Calculated properties

Mo6AsTe6Br in R-3, (01-12) surface; PET-MAD; adsorption energy of whole H2 by a learned potential, which relaxed the structures: -0.40 eV
HfGaGe in Cmcm, (010) surface; PET-MAD; adsorption energy of whole H2 by a learned potential, which relaxed the structures: -0.27 eV
Rh5IrSe8 in P2/m, no. 10, (100) face; PET-MAD; adsorption energy of whole H2 by a learned potential, which relaxed the structures: -0.08 eV
alpha-Ni2SiO4, (010) face; PET-MAD; adsorption energy of whole H2 by a learned potential, which relaxed the structures: -0.29 eV
Mg4NiTe4 in R3m, (11-20) surface; PET-MAD; adsorption energy of whole H2 by a learned potential, which relaxed the structures: -0.42 eV